crystal & system & theory & remark & result \\
\hline
bilayer of α-In2Se3-type Ga2Se3 (fourfold side down) in AbBcA CbBaC stacking & stacking listed bottom to top, anions in uppercase & rev-vdW-DF2 & not checked against measurements; rough, as the gap is nearly or fully closed & calculated band gap 0.03 eV \\
Ge-doped rutile TiO2 (1 Ge replacing Ti in 8 formula units) & Cm phase under (110) epitaxial strain to match IrO2 & DD-PBE0 on r2SCAN+rVV10 geometries & not checked against measurements; for one orientation of the dopants & calculated band gap 3.20 eV \\
layered hexagonal (held flat) ZnO with Be on 41.7% of the cation sites & stress-free, one quasi-random Zn28Be20O48 cell & HSE06 on r2SCAN+rVV10 geometries & this method missed its lab check & calculated band gap (counting any defect levels) 3.94 eV \\
Si-doped rutile TiO2 (1 Si replacing Ti in 8 formula units) & Cm phase under (110) epitaxial strain to match IrO2 & HSE06 on r2SCAN+rVV10 geometries & not checked against measurements; for one orientation of the dopants & calculated band gap 3.67 eV \\
wurtzite Al0.83Sc0.17N with Lu on 2.08% of the cation sites & stress-free, one quasi-random Al39Sc8LuN48 cell, uniform polarization reversal through the layered hexagonal structure & HSE06 on r2SCAN+rVV10 geometries & - & calculated band gap (at the transition state) 3.52 eV \\
wurtzite-structure GaN with 18.8% cation-site occupancy by hafnium and 6.25% charge-compensating metal-site vacancies & 0 GPa, one Ga36Hf9N48 quasirandom supercell, spatially uniform +P to −P switching through P6_3/mmc & HSE06 on r2SCAN+rVV10 geometries & - & calculated band gap (at the transition state) 2.68 eV \\
monoclinic (P21/c) Hf0.5Zr0.5O2 with Al on 12.5% of the cation sites and compensating vacancies on 3.12% of the O sites & clamped to the polar phase's (111) plane at -2% biaxial strain, in its own lowest orientation, one quasi-random Hf14Zr14Al4O62 cell & HSE06 on r2SCAN+rVV10 geometries & not checked against measurements; the monoclinic phase is strongly distorted & calculated band gap (counting any defect levels) 5.25 eV \\
wurtzite AlN with Er on 50% of the cation sites & stress-free, one quasi-random Al24Er24N48 cell, uniform polarization reversal through the layered hexagonal structure & HSE06 on r2SCAN+rVV10 geometries & 4f levels left out & calculated band gap (at the transition state) 2.19 eV \\
180° DW on (10-10) in wurtzite-type ZnO & zigzag 180° wall with IDB* atomic structure, -3% biaxial strain ⊥ Ps & r2SCAN+rVV10 & not checked against measurements; small changes of the gap are unreliable & calculated band gap (of a single domain, on the supercell's k-mesh) 1.17 eV; calculated band gap (with the walls, on the supercell's k-mesh) 1.15 eV; valence band edge relative to a single domain's 0.07 eV; conduction band edge relative to a single domain's 0.05 eV \\
Ca-Hf co-doped h-BN-like GaN (4.17% Ca, 4.17% Hf of cation sites), constrained to be planar & fully relaxed Ga44Ca2Hf2N48 supercell, one special quasi-random structure & HSE06 on r2SCAN+rVV10 geometries & this method missed its lab check & calculated band gap (counting any defect levels) 2.61 eV \\
monoclinic (P21/c) ZrO2 with V on 12.5% of cation sites and N on 6.25% of anion sites & fully relaxed Zr28V4O60N4 supercell, one special quasi-random structure & r2SCAN+rVV10 & not checked against measurements & calculated band gap (counting any defect levels) 2.37 eV \\
ZrO2 (polar orthorhombic, Pca2_1) co-doped with Al on 3.12% and Sc on 3.12% of cation sites, with charge-compensating vacancies on 1.56% of the O sublattice & fully relaxed at zero stress, one Zr30AlScO63 special quasirandom structure, uniform switching path that exchanges the polar and spacer layers & HSE06 on r2SCAN+rVV10 geometries & - & calculated band gap (at the transition state) 5.14 eV \\